First-principles data

Task: estimate the HSE06 on r²SCAN geometries result for a Zn atom (neighbours O at 1.94, 1.99 and 2.02 Å; H at 1.58 Å; nearest metal In at 2.95 Å; 1.58 Å from the defect) at an O vacancy holding one H (charge 0; as H on metal; the missing O was bonded to 2 In and 2 Zn; nearest metals In at 1.7 Å, In at 2.1 Å, Zn at 2.5 Å, Zn at 2.7 Å and Zn at 2.9 Å) in amorphous multicomponent oxide with In, Ga and Zn cations in a mole ratio of 5:1:6 (remark: not checked against measurements; a learned potential made the glass; it may ionize in a larger cell; the isotropic part lacks core polarization; this form is never the stable one in HSE06).
Answer: isotropic ⁶⁷Zn hyperfine coupling 65.6 MHz, principal ⁶⁷Zn hyperfine value (smallest in size) 62.8 MHz, principal ⁶⁷Zn hyperfine value (middle in size) 63.0 MHz and principal ⁶⁷Zn hyperfine value (largest in size) 71.0 MHz

Task: estimate the DFT (r2SCAN) result for a Zn atom (neighbours O at 1.95, 1.95 and 2.04 Å; H at 1.58 Å; nearest metal Ga at 2.71 Å; 1.58 Å from the defect) at an O vacancy holding one H (charge 0; as H on metal; the missing O was bonded to 1 Ga and 3 Zn; nearest metals Zn at 1.8 Å, Ga at 1.9 Å, Zn at 1.9 Å, Zn at 2.0 Å and Zn at 3.7 Å) in amorphous ternary oxide containing gallium and zinc in a mole ratio of 1 to 1 (remark: not checked against measurements; a learned potential made the glass; it may ionize in a larger cell; the isotropic part lacks core polarization; this form is never the stable one in HSE06).
Answer: isotropic ⁶⁷Zn hyperfine coupling 51.9 MHz, principal ⁶⁷Zn hyperfine value (smallest in size) 48.5 MHz, principal ⁶⁷Zn hyperfine value (middle in size) 49.9 MHz and principal ⁶⁷Zn hyperfine value (largest in size) 57.3 MHz

Task: estimate the HSE06 on r²SCAN geometries result for a Zn atom (neighbours O at 1.97, 2.02, 2.03 and 2.03 Å; nearest metal Zn at 2.69 Å; 2.05 Å from the defect) at an O vacancy holding one H (charge 0; as H on metal; the missing O was bonded to 4 Zn; nearest metals Zn at 1.9 Å, Zn at 2.1 Å, Zn at 2.1 Å, Zn at 2.7 Å and Zn at 3.3 Å) in amorphous In-Zn oxide (In:Zn = 1:3) (remark: not checked against measurements; a learned potential made the glass; the structure isn't a minimum in HSE06; it may ionize in a larger cell; the isotropic part lacks core polarization; this form is never the stable one in HSE06).
Answer: isotropic ⁶⁷Zn hyperfine coupling 17.3 MHz, principal ⁶⁷Zn hyperfine value (smallest in size) 16.8 MHz, principal ⁶⁷Zn hyperfine value (middle in size) 16.9 MHz and principal ⁶⁷Zn hyperfine value (largest in size) 18.3 MHz